DFT results

We ran HSE on a Ta–N defect pair (Ta_Hf–N_O) in baddeleyite-type HfO2 (lowest formation energy configuration for each q) (remark: the pair may not be bound; the supercell may bias an open shell's anisotropy; not checked against measurements) and found that its lowest eigenvalue of the elastic dipole tensor in charge state +3, with the Fermi level at the VBM (positive for lattice expansion) is -5.3 eV, its median eigenvalue of P_ij for q = +3 and E_F = E_v (positive = lattice expansion) is 0.6 eV and its maximum eigenvalue of the elastic dipole tensor P_ij for q = +3 and E_F = E_VBM (positive = expansive) is 9.6 eV. We ran PBEsol on HSE06 geometries on an N vacancy (charge 0; spin moment 1 μB; 6.2 Å into the amorphous Si3N4 from the interface; nearest its centre are N at 1.0 Å, Si at 1.9 Å and Si at 2.1 Å) in a stack of SiO2/Si3N4 stack (remark: atoms' shifts narrowly missed their lab check; one small model of the interface) and found that its defect-induced Si 2p BE shift in the initial-state approximation (one atom, 2.9 Å from the defect center) is -0.02 eV, its defect-induced N 1s BE shift in the initial-state approximation (one atom, 3.0 Å from the defect center) is 0.17 eV, its defect-induced N 1s BE shift in the initial-state approximation (one atom, 3.1 Å from the defect center) is 0.10 eV, its initial-state contribution to the defect-induced N 1s binding-energy shift ΔE_B of an individual atom 3.2 Å from the defect center (algebraically lower of 2 distinct shifts at that distance) is -0.40 eV, its defect-induced initial-state N 1s binding-energy shift for one atom 3.2 Å from the defect center (higher-valued of 2 site types at that distance) is -0.30 eV and its initial-state contribution to the defect-induced N 1s binding-energy shift ΔE_B of an individual atom 3.3 Å from the defect center (algebraically lower of 2 distinct shifts at that distance) is -0.13 eV. We ran rev-vdW-DF2 with HSE06 band edges on an interstitial C atom in Al1 In1 P2 in P-4m2 (Δμ_i = 0 for all elements, relative to the elemental phases) (remark: a lower state may be missing; not checked against measurements) and found that its formation energy with the Fermi level at midgap is 4.29 eV and its equilibrium charge state for a mid-gap Fermi level is 1 e. When the reaction SiH(OSiH3)(SiH3)-SiH3 + HF2⁻ (Si-Si cleavage, aqueous, Si native oxide cluster model) (explicit solvation by 3 further H2O, 1 mol dm⁻³ etchant, by an associative mechanism) is calculated with ωB97M-V/SMD//B3LYP-D4 (remark: this method missed its lab check; no saddle was found, so a constrained structure stands in for it; in ωB97M-V/SMD it lies below a neighboring minimum, so is no barrier from that side), the ΔG‡(TS1) vs. separated reactants (Si–F formation, 25 °C) is 32.0 kJ/mol.